Computed values

[ωB97M-V//ωB97X-D3(BJ)] gaseous Zr(SH)3, name: tris(sulfanyl)zirconium: ΔE for cation relaxation from the neutral equilibrium structure = -0.36 eV, energy of the relaxed, rearranged anion relative to the anion at the neutral geometry = -2.08 eV
[ωB97M-V//ωB97X-D3(BJ)] gaseous Sb(vinyl)2, name: divinylantimony: ΔE for cation relaxation from the neutral equilibrium structure = -0.06 eV, E(anion, optimized) − E(anion, neutral geometry) = -0.08 eV
[ωB97M-V//ωB97X-D3(BJ)] gaseous TaCl4(NH2), name: amidotetrachlorotantalum: ΔE for cation relaxation from the neutral equilibrium structure = -1.15 eV, E(anion, optimized) − E(anion, neutral geometry) = -0.27 eV
[ωB97M-V//ωB97X-D3(BJ)] gaseous SiH(OEt), name: ethoxohydridosilicon: ΔE for cation relaxation from the neutral equilibrium structure = -0.56 eV, E(anion, optimized) − E(anion, neutral geometry) = -0.13 eV